Calculated properties

- Heusler DyAg2In: r2SCAN mean Dy on-site force constant 110 N/m, mean Ag on-site force constant 54 N/m, mean In on-site force constant 75 N/m
- Be$_{2}$SnSiP$_{4}$ (I$\bar{4}$): r2SCAN mean Be on-site force constant 135 N/m, mean Sn on-site force constant 218 N/m, mean Si on-site force constant 242 N/m, mean P on-site force constant 203 N/m
- MgVSi$_{2}$O$_{6}$ (C2/c): r²SCAN+U mean Mg on-site force constant 164 N/m, mean V on-site force constant 249 N/m, mean Si on-site force constant 743 N/m, mean O on-site force constant 337 N/m
- Na$_{3}$Tl$_{3}$GeI$_{8}$ (R$\bar{3}$m): r²SCAN+rVV10 mean Na on-site force constant 24 N/m, mean Tl on-site force constant 25 N/m, mean Ge on-site force constant 42 N/m, mean I on-site force constant 33 N/m
- NiGe2 (Cmce): r2SCAN mean Ni on-site force constant 111 N/m, mean Ge on-site force constant 112 N/m
- MgZn$_{3}$O$_{4}$ (Cm): r2SCAN mean Mg on-site force constant 218 N/m, mean Zn on-site force constant 177 N/m, mean O on-site force constant 206 N/m
- PdSe2O5 (C2/c): r²SCAN+rVV10 mean Pd on-site force constant 313 N/m, mean Se on-site force constant 496 N/m, mean O on-site force constant 236 N/m
- BaFeN$_{2}$ (C2/c): r2SCAN mean Ba on-site force constant 67 N/m, mean Fe on-site force constant 373 N/m, mean N on-site force constant 173 N/m
- SrCuSbSe$_{3}$ (P2$_{1}$/m): r²SCAN+rVV10 mean Sr on-site force constant 63 N/m, mean Cu on-site force constant 47 N/m, mean Sb on-site force constant 81 N/m, mean Se on-site force constant 79 N/m
- Ca$_{2}$Mg$_{2}$CuP$_{3}$ (P6$_{3}$/mmc): r2SCAN mean Ca on-site force constant 75 N/m, mean Mg on-site force constant 113 N/m, mean Cu on-site force constant 71 N/m, mean P on-site force constant 124 N/m
- Ti$_{2}$AlC (R$\bar{3}$m): r2SCAN mean Ti on-site force constant 248 N/m, mean Al on-site force constant 81 N/m, mean C on-site force constant 269 N/m
- infinite-layer SrFeO2 (P4/mmm): r²SCAN+U mean Sr on-site force constant 118 N/m, mean Fe on-site force constant 186 N/m, mean O on-site force constant 136 N/m